Formula & Method & Smallest bond length between C of the adsorbate and Ru of the surface [Å] & Smallest bond length between O of the adsorbate and Ru of the surface [Å] & Longest C-C bond length in the adsorbate [Å] & C-O bond length of the adsorbed species [Å] \\
\hline
CH$_{2}$CHCHCH$_{2}$O adsorbed on the Ru(10$\bar{1}$5) surface & rev-vdW-DF2 & 2.12 & 1.90 & 1.52 & 1.43 \\